First-principles data

| crystal | space group | method | result |
|---|---|---|---|
| Sc2MgAu4Al | R-3m | DFT-r2SCAN | stiffness coefficient c11 163 GPa; stiffness coefficient c12 98.8 GPa; stiffness coefficient c13 83.9 GPa; stiffness coefficient c33 184 GPa; stiffness coefficient c44 21.1 GPa; stiffness coefficient c14 -7.5 GPa |
| I2N2Sn | C2/m | DFT-HSE06 | theoretical minimum direct band gap 2.99 eV; theoretical E_gap with SO coupling 2.52 eV; theoretical direct gap Eg,dir with spin-orbit coupling included 2.75 eV |
| Al16Co3Y4 | P4/mmm | DFT-r2SCAN | resistivity–mean free path product along the worst axis 98.5 ×10⁻¹⁶ Ω m² |
| MgScZr | P4/nmm | DFT-r2SCAN | dNN(Mg–Mg) 3.11 Å; shortest Sc–Zr bond length 3.14 Å |
| Pb3Te2I2 | C2/m | r2SCAN shifted to the HSE06 gap+SOC | n(0) 3.72; high-frequency relative permittivity 13.9; refractive index at 589 nm 4.44; optical birefringence (λ → ∞) 0.843; Δn at 589 nm 0.480; threshold energy for direct absorption of 1 per micrometer 0.86 eV |
| AsBa2Sb2 | Immm | r2SCAN+rVV10 | stiffness coefficient c11 53.8 GPa; stiffness coefficient c12 33.9 GPa; stiffness coefficient c13 27.9 GPa; stiffness coefficient c22 66.2 GPa; stiffness coefficient c23 19.3 GPa; stiffness coefficient c33 102 GPa |
| GaRhSr | P4/nmm | DFT-r2SCAN | ε″ (interband, 3 eV) 9.4; ε″ (interband, 5 eV) 4.6 |
| CCrInMn | P-3m1 | DFT-r2SCAN | Cr 3d orbital occupancy per atom 4.9; normalized first moment of the occupied Cr 3d projected density of states about EF -2.59 eV; Mn 3d orbital occupancy per atom 5.6; normalized first moment of the occupied Mn 3d projected density of states about EF -2.91 eV; In 5s orbital occupancy per atom 1.1; normalized first moment of the occupied In 5s projected density of states about EF -6.02 eV |
| HfNbO6Sr2 | C2/m | DFT-r2SCAN | average Bader volume per Sr atom 16.4 Å³; average Bader volume per Hf atom 9.9 Å³; average Bader volume per Nb atom 9.7 Å³; average Bader volume per O atom 13.6 Å³ |
| La2IrSn2 | C2/m | DFT-r2SCAN | shortest Ir–Sn bond length 2.71 Å; shortest La–Ir bond length 3.12 Å |
| BrCu6PS5 | R3c | DFT-r2SCAN | average Bader volume per Cu atom 13.7 Å³; average Bader volume per P atom 10.3 Å³; average Bader volume per S atom 20.5 Å³; average Bader volume per Br atom 29.9 Å³ |
| AgI6Rb2Sc | Fm-3m | r2SCAN+rVV10 | average Bader volume per Rb atom 33.3 Å³; average Bader volume per Ag atom 19.7 Å³; average Bader volume per Sc atom 11.3 Å³; average Bader volume per I atom 50.1 Å³ |